Relaxed structures from a DFT study of these cases:
- interstitial W in Ni2Al3 (P-3m1)
- W on Al's site in Ni2Al3 (P-3m1)
- W on Ni's site in Ni2Al3 (P-3m1)
- interstitial W next to a vacancy of Ni in Ni2Al3 (P-3m1)

They can include metastable forms and reference structures, such as a clean host or a free molecule. Learned potentials proposed many of the starting structures, and made any amorphous part.

A periodic cell (Al108Ni71W), relaxed in r2SCAN:
180
Lattice="0 0 14.5981 0 13.878 4.866 -12.0187 6.939 -4.866" pbc="T T T"
Al -7.969 4.606 -3.17
Ni -8.002 4.622 -0.708
Ni -4.004 4.631 -0.716
Ni -10.03 8.086 -0.716
Ni -6 8.097 -0.713
Ni -8.008 11.571 -0.715
Ni -10.015 15.04 -0.713
Al -5.998 3.468 0.006
Al -8 6.945 0.011
Al -4.002 6.939 0.004
Al -10.004 10.415 0.017
Al -6.006 10.411 0.005
Al -8.01 13.881 0.001
Ni -3.972 2.319 0.705
Ni -9.996 5.771 0.74
Ni -6.008 5.783 0.709
Ni -8.02 9.249 0.704
Ni -10.018 12.72 0.705
Al -7.995 4.619 1.719
Al -4.003 4.632 1.702
Al 0 4.771 1.701
Al -9.995 8.108 1.721
Al -6.007 8.095 1.709
Al -1.998 8.095 1.705
Al -8.012 11.569 1.708
Al -4.006 11.565 1.711
Al -10.009 15.029 1.706
Al -6.014 15.032 1.705
Al -4.045 2.337 3.165
Al 0 2.434 3.188
Al -10.017 5.787 3.166
Al -6.006 5.785 3.153
Al -2.032 5.799 3.158
Al -4.005 9.249 3.152
Al -8.01 9.256 3.154
Al -10.016 12.721 3.152
Al -6.012 12.721 3.152
Al -8.009 16.184 3.155
Al -9.893 19.582 3.184
Ni -1.989 1.147 4.15
Ni 0 4.618 4.127
Ni -6.012 8.097 4.15
Ni -8.014 11.566 4.149
Ni 0 11.567 4.133
Ni -2.051 15.042 4.117
Ni -8.012 4.629 4.155
Ni -4.011 4.632 4.151
Ni -10.012 8.099 4.151
Ni -2.003 8.101 4.153
Ni -3.999 11.566 4.156
Ni -10.013 15.028 4.152
Ni -6.008 15.037 4.154
Al -2.011 10.408 4.849
Al -4.026 13.864 4.849
Al -6.013 3.472 4.871
Al -2.014 3.475 4.883
Al -8.012 6.941 4.866
Al -4.008 6.942 4.867
Al 0 6.936 4.85
Al -10.017 10.411 4.864
Al -6.013 10.407 4.859
Al -8.014 13.88 4.865
Al -10.014 17.335 4.879
Al 0 0.001 5.075
Ni -3.999 2.31 5.57
Ni 0 2.336 5.61
Ni -10.015 5.788 5.581
Ni -6.011 5.785 5.579
Ni -2.001 5.781 5.571
Ni -4.01 9.249 5.575
Ni 0 9.245 5.571
Ni -8.015 9.253 5.575
Ni -10.017 12.722 5.576
Ni -6.022 12.72 5.573
Ni -1.977 12.736 5.582
Ni -8.008 16.194 5.576
Al -2.124 15.063 6.548
Al -2.024 1.169 6.587
Al -8.012 4.626 6.577
Al -4.007 4.63 6.574
Al 0 4.645 6.575
Al -10.031 8.107 6.568
Al -6.005 8.093 6.572
Al -2.009 8.09 6.572
Al 0 11.426 6.551
Al -4.049 11.545 6.562
Al -8.018 11.567 6.573
Al -10.012 15.042 6.572
Al -6.011 15.033 6.572
W 0 13.877 7.321
Al -4.009 2.317 8.02
Al 0 2.313 8.034
Al -10.006 5.781 8.013
Al -6.007 5.782 8.018
Al -2.003 5.782 8.018
Al -4.01 9.245 8.021
Al 0 9.205 8.032
Al -7.983 9.263 8.006
Al -2.126 12.643 8.05
Al -10.011 12.739 8.012
Al -6.022 12.726 8.02
Al -8.009 16.192 8.02
Ni -2.006 1.16 9.017
Ni -4.005 4.627 9.015
Ni 0 4.63 9.018
Ni -9.968 8.103 8.983
Ni -6.011 8.098 9.02
Ni -2.006 8.089 9.018
Ni -8.015 11.57 9.016
Ni -4.017 11.561 9.024
Ni 0 11.59 9.015
Ni -10.012 15.045 9.014
Ni -6.019 15.036 9.019
Al 0 0.005 9.731
Al -6.006 3.468 9.725
Al -2.002 3.472 9.731
Al -7.992 6.925 9.715
Al -4.005 6.941 9.731
Al 0 6.939 9.738
Al -10.047 10.411 9.65
Al -6.021 10.407 9.738
Al -2.005 10.396 9.745
Al -8.017 13.878 9.736
Al -4.019 13.884 9.743
Al -10.014 17.354 9.733
Ni -4.004 2.314 10.441
Ni -10.042 5.797 10.448
Ni -5.997 5.781 10.439
Ni -2.001 5.783 10.442
Ni -8.046 9.258 10.437
Ni -4.011 9.255 10.442
Ni 0 9.263 10.438
Ni -10.023 12.713 10.437
Ni -6.011 12.722 10.442
Ni -8.015 16.192 10.444
Ni 0 2.32 10.452
Ni -2.023 12.71 10.472
Al -1.987 1.168 11.434
Al -4.001 4.628 11.439
Al 0 4.618 11.447
Al -9.895 8.124 11.414
Al -6.008 8.094 11.438
Al -2.007 8.103 11.438
Al -8.016 11.571 11.434
Al -10.02 15.034 11.437
Al -6.011 15.034 11.441
Al 0 11.546 11.453
Al -4.023 11.558 11.451
Al 0 2.338 12.942
Al -5.997 5.787 12.886
Al -2.007 5.8 12.878
Al -7.973 9.276 12.897
Al -4.01 9.253 12.886
Al 0 9.257 12.885
Al -9.986 12.738 12.89
Al -6.013 12.724 12.886
Al -2.001 12.726 12.898
Al -8.014 16.188 12.884
Ni 0 4.655 13.888
Ni -2.007 8.106 13.88
Ni -4.006 11.568 13.887
Ni 0 11.566 13.883
Ni -6.007 15.036 13.882
Ni -8.019 18.505 13.888
Al 0 0.078 14.444
Al -1.971 3.472 14.517
Al 0 6.97 14.573
Al -2.005 10.415 14.599
Al -4.006 13.88 14.598
Al -10.008 17.347 14.581
Ni -1.996 5.774 15.303
Ni -4.004 9.253 15.31
Ni 0 9.265 15.308
Ni -6.008 12.724 15.311
Ni -2.004 12.727 15.313
Ni -8.009 16.188 15.307
Al 0 11.577 16.301
Al 0 9.246 17.745
Al -2.013 12.72 17.745
Al -4.036 16.202 17.738
